Computed values

According to HSE06 on r²SCAN+rVV10 geometries, vacancy-compensated Co-doped Pca2₁ ZrO₂, Co on 6.25% of cation sites and vacancies on 3.12% of O sites (zero stress, one Zr₃₀Co₂O₆₂ special quasirandom structure (SQS)) (remark: not checked against measurements) has a calculated band gap (counting any defect levels) of 4.20 eV. According to r²SCAN, antipolar orthorhombic (Pbca) ZrO2 with Sr on 3.12% of the cation sites and compensating vacancies on 1.56% of the O sites (clamped to the polar phase's (001) plane at 0% biaxial strain, in its own lowest orientation, one quasi-random Zr31SrO63 cell) (remark: not checked against measurements) has a calculated band gap (counting any defect levels) of 4.26 eV. At the HSE level, wurtzite AlN with 8.33% Be and 8.33% Zr on the cation sublattice (zero stress, one Al₄₀Be₄Zr₄N₄₈ special quasirandom structure (SQS)) (remark: this method missed its lab check) shows a calculated band gap (counting any defect levels) of 3.90 eV. According to HSE06 on r²SCAN+rVV10 geometries, La/Al co-doped SrTiO₃ perovskite (1 La replacing Sr and 1 Al replacing Ti per 4 f.u.) (most stable configuration found, (001)-oriented film, -2% in-plane biaxial strain, P2 symmetry) (remark: not checked against measurements; for one orientation of the dopants) has a calculated band gap of 3.58 eV. According to DD-PBE0 on r²SCAN+rVV10 geometries, the anatase polymorph of TiO₂ with 1 O-site vacancy and substitution of 2 Ti by Lu per 16 formula units (most stable arrangement identified, P1 cell fully relaxed at 0 GPa) (remark: not checked against measurements; 4f levels left out) has a calculated band gap of 3.80 eV. According to r²SCAN, monoclinic Hf₀.₅Zr₀.₅O₂ of space group P21/c doped with Ga at a 3.12% cation-site fraction and F at a 1.56% anion-site fraction (zero stress, one Zr₁₆Hf₁₅GaO₆₃F special quasirandom structure (SQS)) (remark: not checked against measurements) has a calculated band gap (counting any defect levels) of 4.26 eV. At the LDA level, charge-compensated Al-doped tetragonal Hf₀.₅Zr₀.₅O₂ (P42/nmc) with Al on 6.25% of cation sites and vacancies on 1.56% of O sites (in-plane lattice fixed to the polar phase's (111) plane at -2% biaxial strain, most stable orientation of this phase, one Hf₁₅Zr₁₅Al₂O₆₃ special quasirandom structure) (remark: not checked against measurements; the tetragonal cell is distorted, and is tetragonal only on average) shows a calculated band gap (counting any defect levels) of 3.98 eV. At the HSE06 on r²SCAN+rVV10 geometries level, wurtzite AlN with 16.7% Mg and 16.7% Zr on the cation sublattice ((0001)-oriented film at +1% biaxial strain, single Al₃₂Mg₈Zr₈N₄₈ special quasirandom structure) (remark: this method missed its lab check) shows a calculated band gap (counting any defect levels) of 3.06 eV. According to HSE06 on r²SCAN+rVV10 geometries, vacancy-compensated Sc-doped Pca2₁ HfO₂, Sc on 6.25% of cation sites and vacancies on 1.56% of O sites ((111)-oriented film at -3% biaxial strain, single Hf₃₀Sc₂O₆₃ special quasirandom structure) (remark: not checked against measurements) has a calculated band gap (counting any defect levels) of 4.97 eV. According to GGA-PBEsol, antipolar o-Hf₀.₅Zr₀.₅O₂ (Pbca) containing 3.12% La and 3.12% Y on a cation basis plus compensating V_O on 1.56% of the O sublattice (zero stress, one Hf₁₅Zr₁₅LaYO₆₃ special quasirandom structure (SQS)) (remark: not checked against measurements) has a calculated band gap (counting any defect levels) of 3.69 eV. At the HSE06 on r²SCAN+rVV10 geometries level, rock-salt MgO with 1 Be for Mg in 16 formula units ((001) film clamped to the lattice of NbN, space group Cm) (remark: not checked against measurements) shows a calculated band gap of 5.74 eV. At the LDA level, polar orthorhombic (Pca21) HfO2 with Al on 6.25% of the cation sites and compensating vacancies on 1.56% of the O sites ((001) film at +1% biaxial strain, one quasi-random Hf30Al2O63 cell) (remark: not checked against measurements) shows a calculated band gap (counting any defect levels) of 3.72 eV. According to r²SCAN+rVV10, a 180° domain wall on the (010) plane of Pca2_1 ZrO₂ (tetragonal mode keeps its sign, polar-layer registry shifted by half a unit cell, lattice strain of 0% in a and -1.5% in b, normal to the polar direction) (remark: not checked against measurements) has a calculated band gap (of a single domain, on the supercell's k-mesh) of 4.38 eV, a calculated band gap (with the walls, on the supercell's k-mesh) of 4.34 eV, a valence band edge relative to a single domain's of 0.06 eV and a conduction band edge relative to a single domain's of 0.02 eV. According to LDA, the 8-formula-unit perovskite SrHfO₃ cell containing 1 Sc and 1 Nb in place of Hf atoms (most stable of the configurations tested, unstressed P1̄ structure) (remark: not checked against measurements) has a calculated band gap of 3.05 eV. At the HSE06 on r²SCAN+rVV10 geometries level, an α-In₂Se₃ monolayer (-1% in-plane biaxial strain, relaxed starting from a polar phase, metal coordination number 4 in the lower sublayer and 6 in the upper) (remark: not checked against measurements; another form is lower than the polar one) shows a calculated band gap of 1.59 eV. At the GGA-PBEsol level, layered hexagonal GaN doped with 41.7 cat% In, held flat (zero stress, one Ga₂₈In₂₀N₄₈ special quasirandom structure (SQS)) (remark: the same calculation in HSE06 missed its lab check) shows a calculated band gap (counting any defect levels) of 0.63 eV.